Simulation summary

[r2SCAN+D3(BJ)] Ru3RhAl4 in I4/mmm, #139, (100) face, 4.2 Å thick: surface formation energy = 2.93 J m⁻²
[r2SCAN+SOC] RhPt3 in Pm-3m, #221, (111) face, 9.0 Å thick (remark: doubtful: it includes the strain energy of another functional's geometry): surface formation energy = 1.81 J m⁻²
[DFT-LDA] Mg4Sc3Ag in P4/mmm, #123, (110) face, 9.8 Å thick (remark: doubtful: it includes the strain energy of another functional's geometry): surface formation energy = 1.25 J m⁻²
[PET-OMat-S (machine-learned potential)] MoCoNi2 in I4/mmm, #139, (100) face, 3.5 Å thick: surface formation energy = 2.53 J m⁻²
[HSE06 hybrid DFT] SrAgIn2Sn in I4mm, (100) surface, 4.6 Å film (remark: doubtful: it includes the strain energy of another functional's geometry): surface formation energy = 0.65 J m⁻²
[r2SCAN meta-GGA] Cu2CdGeSeTe3 in Cm, (010) surface, 12.8 Å film: surface formation energy = 0.50 J m⁻²
[MS2] Pb5SnS4Se2 in P-3m1, #164, (10-10) face, 7.3 Å thick (remark: doubtful: it includes the strain energy of another functional's geometry): surface formation energy = 0.36 J m⁻²
[r2SCAN meta-GGA] BaPt4B4 in I4/m, #87, (001) face, 7.0 Å thick (remark: doubtful: the cells may differ in a second way, such as a distortion that only some of them made, so their differences needn't come from the stated change): surface formation energy = 1.34 J m⁻²
[OFR2] AuAgIn in I4mm, #107, (110) face, 6.7 Å thick (remark: doubtful: it includes the strain energy of another functional's geometry): surface formation energy = 0.67 J m⁻²
[PET-MAD-S 1.6 (machine-learned potential)] BaTiF6 in R-3m, (11-20) surface, 7.4 Å film: surface formation energy = 0.26 J m⁻²
[r2SCAN meta-GGA] ordered In0.2Ga0.8Sb in I-4, #82, (100) face, 4.9 Å thick: surface formation energy = 0.82 J m⁻²
[sX-LDA] In2AsBi in I-42d, #122, (110) face, 6.9 Å thick (remark: doubtful: it includes the strain energy of another functional's geometry): surface formation energy = 0.52 J m⁻²